First-principles data

According to r2SCAN ΔSCF on r2SCAN+rVV10 geometries, an O atom (bonded to H and C; donating an H bond to F) of intact adsorbed acetic acid on amorphous HfO2 with 6.7 F per nm² (coverage 0.84 per nm²) (remark: its lab check passed, but had no case like this; one small patch, and a learned potential made the glass; the surface is metastable, as it has a lower form; at best metastable, as a reacted form is lower; a bond of the surface opens) has an O 1s binding energy (referenced to the vacuum level of the adsorbate-free surface, calibrated to one measured line) of 540.12 eV, a ΔEB(O 1s) relative to the substrate line of 4.49 eV, an initial-state O 1s chemical shift referenced to the substrate signal of 2.60 eV and a final-state component of the O 1s CLS (referenced to the substrate line) of 1.89 eV.

According to DFT-r2SCAN, a Ga atom (bonded to 4 O; 2.70 Å from the defect) at interstitial H (charge -1; as a hydroxyl; nearest metals Ga at 2.5 Å, Zn at 2.5 Å, Zn at 2.5 Å, Zn at 2.6 Å and Ga at 2.7 Å) in Ga-Zn-O in the amorphous phase (Ga:Zn at. ratio 2:1) (remark: such values missed their lab check; a learned potential made the glass; metals trap two of the electrons; includes a lasting rearrangement of the glass) has a NQCC C_Q for Ga-71 of 10.2 MHz and an electric field gradient asymmetry parameter of 0.80.

At the RPBE//r2SCAN+rVV10 level, the removal of one surface atom as Ir(g) on O adsorbed on clean Ir(100), coverage 10.2 nm⁻² (1.18 nm² surface cell) (remark: not checked against measurements; a rebuilt layer, which a real surface needn't reach; an upper bound) shows an E_removal (easiest site found, any ligands from the surface) of 7.25 eV.

At the r2SCAN+rVV10 level, strontium and niobium co-doped ZrO₂, antipolar orthorhombic phase (Pbca), at 3.12% and 6.25% of cation sites, respectively (unstressed, disorder represented by a single Zr₂₉Nb₂SrO₆₄ quasirandom cell) (remark: not checked against measurements) shows a shortest lattice parameter of the pseudocubic cell of 5.037 Å, a middle pseudocubic lattice parameter of 5.092 Å and a largest pseudocubic lattice parameter of 5.264 Å.